Calculated properties

* Al0.75Sc0.25N (wurtzite), Gd content 4.17% of cation sites, no applied stress, one SQS realization with cell contents Al34Sc12Gd2N48: r2SCAN+rVV10 mean Born effective charge of Al, ⊥ c 2.62 e, Z*_33(Al), mean, with axis 3 along c 2.72 e, mean Born effective charge of Sc, ⊥ c 3.02 e, Z*_33(Sc), mean, with axis 3 along c 3.27 e, mean Born effective charge of Gd, ⊥ c 3.26 e, Z*_33(Gd), mean, with axis 3 along c 3.36 e